## antiperovskite Sc3BPb
BLYP results
density of electronic states g(E) within roughly 0.2 eV on either side of the Fermi level: 0.274 states/eV per atom

## MoReS4, sheet
DFT-LDA results
density of electronic states g(E) within roughly 0.2 eV on either side of the Fermi level: 0.547 states/eV per atom

## trigonal NbTaC (space group P3m1, No. 156)
r2SCAN meta-GGA results
remark: doubtful: the k-mesh, or the interpolation on it, may be too coarse
density of electronic states g(E) within roughly 0.2 eV on either side of the Fermi level: 0.231 states/eV per atom

## rhombohedral TaVCSi (space group R3m, No. 160), under biaxial strain of -1.2% in the (0001) plane
GGA-PBE results
density of electronic states g(E) within roughly 0.2 eV on either side of the Fermi level: 0.923 states/eV per atom
mean Fermi speed: 3.341 10⁵ m/s
strain energy per atom: 3.170 meV per atom
mean in-plane stress σ∥ (positive = tensile): -3.145 GPa